## BAl3Sb4 (No. 115)
PET-MAD-S 1.6 (machine-learned potential) results
C44: 45.27 GPa

## hexagonal GeSb2Te4, +1.8% shear strain between [11-20] and [1-100]
DFT (PBE) results
average nearest-neighbor distance ⟨dNN⟩: 2.999 Å
shortest Ge–neighbor distance in the first coordination shell: 2.979 Å
longest Ge bond length in the first coordination shell: 2.997 Å

## CdMnSSe (No. 156), spins alternating (0001) planes
DFT (PBE) results
net magnetization: 0.00 μB/atom

## ZrWC (No. 156)
DFT (PBEsol) results
volume per atom: 14.1 Å³/atom

## Al4TeSeS2 (No. 156), +2% uniaxial strain along [11-20]
PBEsol+D3(BJ) results
remark: doubtful: the gap is so narrow that the bands may be crossed or inverted
calculated bandgap: 0.11 eV

## ZnFe2Se4 (No. 227), spins ferromagnetic
DFT (PBE) results
volume per atom: 19.1 Å³/atom

## PtS2, sheet, on the lattice of PtSe2
HSE06 hybrid DFT results
VBM depth below vacuum: 6.78 eV

## ZrSi2-type HfGe2, +4.5% shear strain between [010] and [001]
DFT (PBEsol) results
electronic density of states near the Fermi level (within about 0.2 eV): 0.256 states/eV per atom
E_strain: 8.188 meV/atom
shear stress component: 3.476 GPa

## CoIr (No. 166), on the lattice of CoFe
DFT (PBE) results
electronic density of states near the Fermi level (within about 0.2 eV): 1.139 states/eV per atom
mean Fermi speed: 4.619 10⁵ m/s
spin polarization ratio near the Fermi energy: 8.67 %
largest atomic spin magnetic moment: 0.750 μ_B

## TiZrVSi6 (No. 3)
DFT (PBEsol) results
electronic density of states near the Fermi level (within about 0.2 eV): 0.348 states/eV per atom

## Ge4SSe3 (No. 6), +1.2% uniaxial strain along [100]
HSE06@PBE results
calculated minimum direct band gap: 1.737 eV

## Li3Hg (Pm-3m), on the lattice of Ag3Hg
MACE-MPA-0 (machine-learned potential) results
B0: 19 GPa

## Al3AsSb2 (No. 8)
HSE06@PBE results
calculated bandgap: 1.41 eV

## Ba2SbNbO6 (Pmm2)
DFT (PBE) results
electronic density of states near the Fermi level (within about 0.2 eV): 0.127 states/eV per atom

## MnCrGaO4 (No. 74)
PBE+U results
formation energy from the elements: -2.02 eV per atom

## AuI (No. 138), +1.5% biaxial strain in the (001) plane
DFT-LDA results
calculated minimum direct band gap: 1.427 eV

## Ce2YLuO6 (Pm)
DFT (PBE) results
net magnetization: 0.20 μB/atom

## FeRu (P4/nmm), +3% biaxial strain in the (001) plane
DFT (PBEsol) results
volume per atom: 12.4 Å³/atom

## AgAlO2 (No. 33), at 8 GPa
r2SCAN+rVV10 results
calculated minimum direct band gap: 1.563 eV

## HfZrTi2O8 (No. 47), -1% biaxial strain in the (001) plane
DFT (PBE) results
remark: doubtful
electron effective mass: 1.02 m_0

## SrCaTiO4 (No. 107), -2% biaxial strain in the (001) plane
rigid-ion Morse (force field) results
volume per atom: 12.9 Å³/atom

## zinc-blende GaAs (F-43m)
MS2 results
calculated minimum direct band gap: 0.849 eV
experiment: band gap 1.4 eV (cubic, 298 K)

## Al2NP (No. 156)
DFT (PBE) results
remark: doubtful: differences from other cells or methods may come from unequal k-meshes, smearings or other settings
C44: 51.87 GPa

## CdZn3Te4 (No. 156), -2.4% biaxial strain in the (0001) plane
r2SCAN meta-GGA results
hole effective mass (harmonic mean over directions): 0.316 m_0